r2SCAN+U run on MgV3O8 [P21/c] finished: volume = 12 Å³/atom
r2SCAN run on Ca4NiP8Sn8 [No. 166] finished: volume = 24 Å³/atom
PBEsol run on Mg5Rh2Pt4Tl [P4/mmm] finished: volume = 16 Å³/atom
HSE06 run on In2AlP3 [Cc] finished: volume = 24 Å³/atom
r2SCAN+rVV10 run on Ba2O6PdTi [No. 225] finished: volume = 13 Å³/atom
r2SCAN+U run on Bi22Cu8GdO48Y [No. 1] finished: volume = 15 Å³/atom
r2SCAN run on O4Tl2W [No. 5] finished: volume = 20 Å³/atom
r2SCAN run on As3Ca2Mg7P3 [No. 157] finished: volume = 22 Å³/atom